First-principles data

Q: What does PBEsol on r²SCAN+rVV10 geometries give for a shorted capacitor of polar (Pca21) Hf0.5Zr0.5O2 (001) between Mo(110) electrodes (8 cation planes thick, ordered alloy, bcc Mo strained to fit the film, abrupt single-domain model, polarization counted from cubic fluorite, with W in place of all the outermost cations and 1 O added for each outermost cation at its top interface) (remark: not checked against measurements; such voltages were far off in lab checks, mostly with the wrong sign)?
A: The internal bias voltage at zero displacement field (top minus bottom electron barrier height) is 0.51 V.

Task: estimate the RPBE on r²SCAN+rVV10 geometries result for ferroelectric t-PbZr0.5Ti0.5O3(001) (P4mm) between (001)-oriented rhodium plates with no voltage across them (16 cation planes thick, ending in (Zr,Ti)O2 below and PbO above, ordered alloy, fcc Rh strained to fit the film, single domain) (remark: not checked against measurements; the electrode is strained by up to 6.0%; an interface reacted; such voltages were far off in lab checks, mostly with the wrong sign).
Answer: internal bias voltage at zero displacement field (top minus bottom electron barrier height) 0.10 V

Q: What does TASK on r²SCAN+rVV10 geometries give for a shorted capacitor of polar (Pca21) Hf0.5Zr0.5O2 (001) between RuAl(110) electrodes (8 cation planes thick, ordered alloy, CsCl-type RuAl strained to fit the film, abrupt single-domain model, polarization counted from cubic fluorite, with 1/2 O removed and 1/2 N added for each outermost cation at its top interface) (remark: not checked against measurements; such voltages were far off in lab checks, mostly with the wrong sign)?
A: The internal bias voltage at zero displacement field (top minus bottom electron barrier height) is 0.02 V.

Task: estimate the r²SCAN+rVV10 result for a shorted capacitor of polar (Pca21) Hf0.5Zr0.5O2 (001) between Ti-ended TiN(111) electrodes (8 cation planes thick, ordered alloy, rock-salt TiN strained to fit the film, abrupt single-domain model, polarization counted from cubic fluorite, with Hf in place of all the outermost cations at its top interface) (remark: not checked against measurements; such voltages were far off in lab checks, mostly with the wrong sign).
Answer: internal bias voltage at zero displacement field (top minus bottom electron barrier height) 0.27 V

Task: estimate the TASK on r²SCAN+rVV10 geometries result for a polar o-phase (Pca21) Hf0.5Zr0.5O2 (111) layer between two grounded Pt (111) contacts (6 cation planes thick, ordered alloy, fcc Pt strained to fit the film, abrupt single-domain model, polarization counted from cubic fluorite, with Ta in place of all the outermost cations and 1/2 O added for each outermost cation at its top interface) (remark: not checked against measurements; an electrode reconstructed; such voltages were far off in lab checks, mostly with the wrong sign).
Answer: internal bias voltage at zero displacement field (top minus bottom electron barrier height) -0.47 V

Task: estimate the r²SCAN+rVV10 result for a short-circuited Pt(111)/wurtzite AlN(0001)/Pt(111) capacitor (8 cation planes thick, fcc Pt strained to fit the film, abrupt single-domain model, with 1/3 H added for each outermost cation at its top interface) (remark: not checked against measurements; an electrode reconstructed; such voltages were far off in lab checks, mostly with the wrong sign).
Answer: internal bias voltage at zero displacement field (top minus bottom electron barrier height) -0.13 V

Q: What does RPBE on r²SCAN+rVV10 geometries give for a shorted capacitor of polar (Pca21) HfO2 (001) between W(110) electrodes (8 cation planes thick, bcc W strained to fit the film, abrupt single-domain model, polarization counted from cubic fluorite, with 1/2 O removed for each outermost cation at its top interface) (remark: not checked against measurements; such voltages were far off in lab checks, mostly with the wrong sign)?
A: The internal bias voltage at zero displacement field (top minus bottom electron barrier height) is -0.36 V.

Q: What does RPBE on r²SCAN+rVV10 geometries give for an MFM capacitor at V = 0 (film: Pca21 HfO2 (001), both electrodes: TiN (111) with Ti termination) (8 cation planes thick, rock-salt TiN strained to fit the film, abrupt single-domain model, polarization counted from cubic fluorite, with 1 O added for each outermost cation at its top interface) (remark: not checked against measurements; such voltages were far off in lab checks, mostly with the wrong sign)?
A: The internal bias voltage at zero displacement field (top minus bottom electron barrier height) is 0.00 V.

Task: estimate the PBEsol on r²SCAN+rVV10 geometries result for a polar o-phase (Pca21) Hf0.5Zr0.5O2 (111) layer between two grounded Ir (111) contacts (6 cation planes thick, ordered alloy, fcc Ir strained to fit the film, abrupt single-domain model, polarization counted from cubic fluorite, with 1/2 O removed for each outermost cation at its top interface) (remark: not checked against measurements; such voltages were far off in lab checks, mostly with the wrong sign).
Answer: internal bias voltage at zero displacement field (top minus bottom electron barrier height) -0.17 V

Task: estimate the PBEsol on r²SCAN+rVV10 geometries result for a shorted capacitor of tetragonal (P4mm) PbZr0.5Ti0.5O3 (001) between Co-ended CoAl(001) electrodes (16 cation planes thick, ending in (Zr,Ti)O2 below and PbO above, ordered alloy, CsCl-type CoAl strained to fit the film, abrupt single-domain model) (remark: not checked against measurements; sensitive to spin; a band edge is near the Fermi level in r2SCAN+rVV10, so carriers may spill into the film; such voltages were far off in lab checks, mostly with the wrong sign).
Answer: internal bias voltage at zero displacement field (top minus bottom electron barrier height) 0.23 V

Q: What does TASK on r²SCAN+rVV10 geometries give for a shorted thin-film capacitor of wurtzite-structured Al0.67Sc0.33N(0001) with Ti-terminated TiN(111) as top and bottom electrodes (8 cation planes thick, ordered alloy with zigzag chains of the rarer cation, rock-salt TiN strained to fit the film, single domain, with Al in place of the metal of the electrode's first plane at its top interface) (remark: not checked against measurements; the electrode is strained by up to 5.6%; an interface reacted; such voltages were far off in lab checks, mostly with the wrong sign)?
A: The internal bias voltage at zero displacement field (top minus bottom electron barrier height) is 0.01 V.

Q: What does r²SCAN+rVV10 give for a shorted capacitor of polar (Pca21) Hf0.5Zr0.5O2 (001) between Ta-ended TaN(111) electrodes (8 cation planes thick, ordered alloy, rock-salt TaN strained to fit the film, abrupt single-domain model, polarization counted from cubic fluorite, with 1/2 O removed and 1/2 N added for each outermost cation at its top interface) (remark: not checked against measurements; an electrode reconstructed; a band edge is near the Fermi level in r2SCAN+rVV10, so carriers may spill into the film; electrons in the film probably pin an interface's barrier; such voltages were far off in lab checks, mostly with the wrong sign)?
A: The internal bias voltage at zero displacement field (top minus bottom electron barrier height) is -0.65 V.